First-principles data

N$_{\mathrm{i}}$ in cubic BP ([defect] = 1×10²⁰ cm⁻³, q = -1, ignoring scattering from mobile carriers) was studied in PBEsol (partly with r2SCAN force constants) + T-matrix and Boltzmann transport (remark: the same calculation in r2SCAN missed its lab check on dopants that give free carriers; may not be converged in the phonon mesh; from a small supercell, whose images affect the defect strongly; rough, as an atom is too loosely held to be harmonic), where its lattice thermal conductivity at 200 K equals 421 W/(m K), its lattice thermal conductivity at 400 K equals 194 W/(m K) and its lattice thermal conductivity at 600 K equals 133 W/(m K).
Within PBEsol (partly with r2SCAN force constants) + T-matrix and Boltzmann transport, Fe on Si's site in 4H-SiC (P63mc) (4H polytype, hexagonal (h) Si site, charge +2, 2 unpaired electrons, no free-carrier scattering, 1e20 defects/cm³, averaged over directions) (remark: the same calculation in r2SCAN missed its lab check on dopants that give free carriers; the defect's scattering is probably a little low; leaves out scattering by the defect's spin or reorientation; from a small supercell, whose images affect the defect strongly; sensitive to a small gap between the defect's levels) is found to have a lattice thermal conductivity at 200 K of 391 W/(m K), a lattice thermal conductivity at 400 K of 157 W/(m K) and a lattice thermal conductivity at 600 K of 104 W/(m K).